- 4H-SiC (space group P63mc), Re on Si's site, 4H polytype, charge 0, spin 1/2, on the hexagonal site of Si, about Cs symmetry, nucleus: Si with 4 C at 1.88 to 1.90 Å, 3.1 Å from the atom with the most spin, mean of 2 alike: r2SCAN on HSE06 geometries (remark: a mean over unlike nuclei or directions; the isotropic part lacks core polarization) Fermi-contact hyperfine coupling a for silicon-29 -47.5 MHz, silicon-29 dipolar hyperfine coupling constant (A∥ − A_iso)/2 -3.87 MHz